First-principles data

Cl-terminated Si(100)-(2×1) (one Cl per dimer atom), one impact of a neutral 25 eV He atom, normal incidence at 0 K, aimed 0.1 Å off the highest Si, the path missing an Cl 1.9 Å above the top by 0.75 Å and a top-level Si by 0.10 Å
functional: DFT-r2SCAN
remark: not checked against measurements; one trajectory, not a mean
reaction energy for initial slab + free projectile → relaxed slab + outgoing species at rest: 3.91 eV

fluorinated monoclinic HfO2(-111), with 18.3 F per nm², one impact of a neutral 25 eV Ar atom, incident at 55° from the normal, on a line that passes 1.85 Å from F 1.2 Å above the top and 0.91 Å from F 0.9 Å above the top, slab at 0 K
functional: DFT-r2SCAN
remark: not checked against measurements; one trajectory, not a mean
reaction energy for initial slab + free projectile → relaxed slab + outgoing species at rest: 0.63 eV

F- and NH-containing amorphous Si3N4 after atomic rearrangement, one impact of a neutral 25 eV Cl atom, normal incidence aimed 1.77 Å from H and 1.30 Å from N, the first 0.7 Å above the top and the second at the top, slab at 0 K
functional: r²SCAN+rVV10 on r²SCAN geometries
remark: not checked against measurements; a longer run might end differently; one trajectory, not a mean; a learned potential made the glass
lasting ΔE: relaxed slab with Cl and whatever it lost, at rest, minus pristine slab and free Cl: -0.96 eV

bare W(100) surface, one impact of a neutral 25 eV He atom, incidence along the surface normal, lateral distance 0.81 Å to an W atom at the top and 1.67 Å to an W atom 1.5 Å below the top, slab temperature 0 K
functional: PBEsol on r²SCAN geometries
remark: not checked against measurements; one trajectory, not a mean; too near zero to tell its sign
reaction energy for initial slab + free projectile → relaxed slab + outgoing species at rest: -0.11 eV